{"formula": "Bi2La6AsTe3", "sg": "No. 2", "case": "V_Te⁰ defect (site 1 of 2), 36-atom cell", "xc": "r²SCAN", "electronic density of states near the Fermi level (within about 0.4 eV) [states/eV per atom]": 0.514}
{"formula": "Sr4SbBr5", "sg": "No. 12", "case": "(010) facet, 9.2 Å film", "xc": "r²SCAN", "surface formation energy [J m-2]": 0.42}
{"formula": "Au3TaS4", "sg": "P-43m", "xc": "HSE", "computed band-gap energy [eV]": 1.35}
{"formula": "Si4C", "sg": "No. 141", "xc": "HSE12s", "computed band-gap energy [eV]": 0.00, "measured": "Si0.8C0.2 (alloy, amorphous): band gap = 2.0 eV (film, plasma-deposited from SiH4 and C2H4)"}
{"formula": "TlRuF6", "sg": "No. 148", "case": "Ti_Ru defect, 1 in 4", "xc": "MS0", "remark": "doubtful: it includes the strain energy of another functional's geometry", "substitution energy [eV]": -6.52}
{"formula": "Sr4BaO5", "sg": "No. 12", "case": "(010) facet, 7.3 Å film", "xc": "GGA-PBEsol", "valence band maximum below the vacuum level [eV]": 3.05}
{"formula": "Pb6S5Te", "sg": "No. 10", "case": "(110) facet, 11.0 Å film", "xc": "LDA", "surface formation energy [J m-2]": 0.51}
{"formula": "ZnCdO2", "sg": "No. 36", "case": "(010) facet, 19.0 Å film", "xc": "HSE", "E_vac − E_CBM [eV]": 4.90}
{"formula": "VW4Si10", "sg": "Fmmm", "case": "(010) surface, 7.8 Å film", "xc": "rev-vdW-DF2", "electronic density of states near the Fermi level (within about 0.2 eV) [states/eV per atom]": 0.641}
{"formula": "Zr5S2Se8", "sg": "No. 12", "case": "V_S⁰ defect, 30-atom cell, from the pure elements", "xc": "vdW-DF", "remark": "doubtful: it includes the strain energy of another functional's geometry", "defect formation enthalpy ΔH_f [eV]": 3.73}
{"formula": "K2CdSiTe4", "case": "(100) film, about 13 Å thick (on the ordered crystal's own axes), with Se for the outermost Te", "xc": "HSE12s", "computed band-gap energy [eV]": 2.30}
{"formula": "AgIr3Sc4", "sg": "No. 166", "xc": "r²SCAN", "electronic density of states near the Fermi level (within about 0.2 eV) [states/eV per atom]": 0.487}
{"formula": "Mo3TiTe8", "sg": "No. 25", "case": "Mo_Te⁰ defect (site 4 of 4), 24-atom cell", "xc": "HSE", "electronic density of states near the Fermi level (within about 0.4 eV) [states/eV per atom]": 0.323}
{"formula": "YScGa6Al4N12", "sg": "C2", "xc": "MACE-MPA-0 (machine-learned potential)", "formation energy [eV per atom]": -0.93}
{"formula": "CuBSSe", "sg": "No. 24", "case": "Si_B defect, 1 in 10", "xc": "GGA-PBEsol", "substitution energy [eV]": 1.40}
{"formula": "Ba2RhAgN", "sg": "P4/mmm", "case": "Mn substituting for Ag, 1 in 6", "xc": "r²SCAN", "electronic density of states near the Fermi level (within about 0.4 eV) [states/eV per atom]": 0.433, "spin polarization P close to the Fermi level [%]": -8.35, "total magnetic moment per cell [μB]": 4.782, "largest atomic spin magnetic moment [μB]": 4.759}
{"formula": "NbVO4", "sg": "No. 15", "case": "(010) facet, 10.0 Å film", "xc": "HSE12", "computed band-gap energy [eV]": 3.06}
{"formula": "Ga2SrB2O7", "sg": "No. 63", "case": "N_O defect (site 4 of 4), 7.14% N", "xc": "r²SCAN", "total magnetic moment per cell [μB]": 1, "largest atomic spin magnetic moment [μB]": 0.488}
{"formula": "Hf4SnSe9Te", "sg": "Cm", "case": "sheet, 2 layers", "xc": "HSE06+D3", "computed direct gap E_g,dir [eV]": 1.049}
{"formula": "Pd3CoFe2", "sg": "No. 123", "case": "(110) facet, 5.6 Å film", "xc": "HSE12s", "remark": "doubtful: the cells may be in different spin or electronic states, so their differences needn't come from the stated change", "electronic density of states near the Fermi level (within about 0.2 eV) [states/eV per atom]": 0.225, "spin polarization P close to the Fermi level [%]": -1.06, "largest atomic spin magnetic moment [μB]": 3.690}
{"formula": "AgNi4Zr", "sg": "No. 216", "case": "V_Zr⁰ defect, 24-atom cell", "xc": "HSE", "electronic density of states near the Fermi level (within about 0.4 eV) [states/eV per atom]": 0.389, "spin polarization P close to the Fermi level [%]": -45.25, "total magnetic moment per cell [μB]": 6.143, "largest atomic spin magnetic moment [μB]": 0.552}
{"formula": "GaCoV3Se8", "sg": "No. 160", "xc": "GGA-PBEsol", "largest atomic spin magnetic moment [μB]": 0.609}
{"formula": "BiSn2SbSe4S", "sg": "No. 8", "xc": "r2SCAN-L", "computed band-gap energy [eV]": 0.00}
{"formula": "Ru3CuAl4", "sg": "Pmmm", "case": "neutral Al-on-Ru antisite (8-fold site), 32-atom cell, from the pure elements", "xc": "GGA-PBEsol", "defect formation enthalpy ΔH_f [eV]": 1.17}
{"formula": "Al18Ni3TiTa2", "sg": "No. 5", "xc": "r²SCAN", "formation energy [eV per atom]": -0.28}
{"formula": "Zn2CoHf6", "sg": "No. 189", "case": "Nb_Hf defect (13-fold site), 16.7% Nb", "xc": "BLYP", "electronic density of states near the Fermi level (within about 0.4 eV) [states/eV per atom]": 1.095}
{"formula": "KSbP2O8", "sg": "No. 148", "case": "N_O defect (4-fold site), 1 in 32", "xc": "r²SCAN", "lattice parameter a [Å]": 4.787, "lattice parameter c [Å]": 25.62, "average distance from the dopant atom to the nearest neighboring atom [Å]": 1.584, "relative change in volume per atom [%]": 0.836}
{"formula": "In2MgSe2Te2", "sg": "No. 5", "xc": "PET-OMat-S (machine-learned potential)", "formation energy [eV per atom]": -0.62}
{"formula": "NbCrBa2O6", "sg": "No. 225", "xc": "PBEsol+DMFT", "remark": "not the ground state", "largest persistent d-electron local moment in the paramagnet [μB]": 2.907, "instantaneous d-shell moment (maximum over sites) [μB]": 3.060}
{"formula": "NbW2Mo3", "sg": "Cmmm", "case": "(010) surface, 9.5 Å film", "xc": "HSE", "remark": "doubtful: it includes the strain energy of another functional's geometry", "surface formation energy [J m-2]": 4.46}
{"formula": "Hf2ZrC2N", "sg": "P-3m1", "case": "(11-20) surface, 8.1 Å film", "xc": "PET-MAD-S 1.6 (machine-learned potential)", "surface formation energy [J m-2]": 3.53}
{"formula": "LaTaN2O", "sg": "Pmc21", "case": "C substituting for N (6-fold site), 1 in 16", "xc": "HSE12s", "computed largest energy gap near the Fermi level [eV]": 1.303, "computed energy separation between the highest filled and lowest empty states [eV]": 1.303, "total magnetic moment per cell [μB]": 1, "largest atomic spin magnetic moment [μB]": 0.406, "measured": "undoped LaTaN2O (perovskite): optical gap = 2.0 eV (powder, 298 K, diffuse reflectance onset)"}